Within PET-MAD-S 1.6 (machine-learned potential), a neutral Ag-on-Sb antisite in Ag2SnSbTe4 [P2/m] (32-atom cell, from the pure elements) is found to have a defect formation energy of 0.38 eV.
Within r²SCAN+SOC, a neutral La vacancy (site 4 of 5) in MgLa12Al3 [P4/mmm] (32-atom cell, from the pure elements) (remark: doubtful: it includes the strain energy of another functional's geometry) is found to have a defect formation energy of 1.31 eV.
The neutral Ru vacancy (VRu) (next to 4 Al, 3 Ta and 1 Ti) in Al3Ru6TaTi2 [#164] (relative to the pure elements, supercell of 36 atoms) was studied in r2SCAN, where its defect formation energy equals 2.65 eV.
Within PBEsol, GaNiPdMn [#119] is found to have a volume of 12.9 Å³/atom.
Within LDA, CdZn4SeTe4 [R3m] is found to have a mean electron mass of 0.06 m_e.
Ga at the Si position (GaSi) (site 6 of 7) in Si7C3Ge4 [#1] (1/14 substitution) was studied in PET-OMat-S (machine-learned potential), where its substitution energy equals -0.08 eV.
In8Se [#139] was studied in r²SCAN+SOC, where its computed band gap equals 0.00 eV.
A (001) slab of TaSr2N3 [#15] (12.5 Å thick layer) was studied in r2SCAN, where its electron affinity equals 1.91 eV.
Within HSE06, a neutral Ge-on-Rh antisite defect (GeRh) in RhYGe [#62] (relative to the pure elements, supercell of 24 atoms) (remark: doubtful: it includes the strain energy of another functional's geometry) is found to have a defect formation energy of 1.81 eV.
Within optB88-vdW, a neutral Sn-on-Ca antisite defect (SnCa) in SnGa6AgCa2 [#115] (relative to the pure elements, supercell of 30 atoms) (remark: doubtful: it includes the strain energy of another functional's geometry) is found to have a defect formation energy of 2.52 eV.
Cl at the C position (ClC) (site 1 of 2) in AlTa4C3 MAX phase (doped with 16.7% chlorine) was studied in optPBE-vdW, where its density of states within about 0.4 eV of the Fermi level equals 0.368 states/eV per atom.
The neutral Ga vacancy (VGa) in GaZn2CuSe4 [#160] (relative to the pure elements, supercell of 32 atoms) was studied in PET-OMAD-S (machine-learned potential), where its defect formation energy equals -0.05 eV.
Within MACE-MPA-0 (machine-learned potential), the (101) surface of Cr2B [I4/mcm] (11.4 Å film) is found to have a surface energy of 3.19 J/m2.
Pb at the Ag position (PbAg) in AgPd5Si [#123] (1/4 substitution) was studied in HSE06, where its density of states within about 0.4 eV of the Fermi level equals 0.288 states/eV per atom.
Within r2SCAN, Ca at the Mg position (CaMg) (site 2 of 2) in WScMg2O6 [#146] (1/8 substitution) (remark: doubtful) is found to have a substitution energy of -0.40 eV.
Hg3S2Se [#9] was studied in r2SCAN, where its computed gap between filled and empty levels equals 0.000 eV.
Within HSE12s, the (10-10) surface of Sr3PtGa3Ge2 [P-62m] (6.2 Å film) is found to have a density of states within about 0.2 eV of the Fermi level of 0.861 states/eV per atom.
Within MACE-MPA-0 (machine-learned potential), MnW2Ti [#129] is found to have an energy of formation of -0.12 eV/atom.
Within optPBE-vdW, a (10-10) slab of Co3FeY2 [#194] (8.8 Å thick layer) is found to have a work function of 3.12 eV.
Ba at the K position (BaK) (site 1 of 2) in TlScK2Cl6 [#146] (1/8 substitution) was studied in DSH, where its computed widest gap near the Fermi level equals 5.282 eV, its net spin moment of the cell equals 1 μB and its largest spin moment on one atom equals 0.228 μB.
Within r2SCAN, a (11-20) slab of SnLa2MgO6 [#148] (8.5 Å thick layer) is found to have a surface energy of 1.22 J/m2.
Within r2SCAN, a (11-20) slab of SnCd4S4Se [#160] (7.8 Å thick layer) is found to have an ionization energy of 5.06 eV.
A (100) slab of GaIr2CaSi [#129] (8.2 Å thick layer) was studied in SCAN+rVV10, where its computed band gap equals 0.00 eV.
N at the O position (NO) (site 3 of 3) in ZnCa3O4 [#31] (1/16 substitution) was studied in r2SCAN, where its net spin moment of the cell equals 1 μB and its largest spin moment on one atom equals 0.694 μB.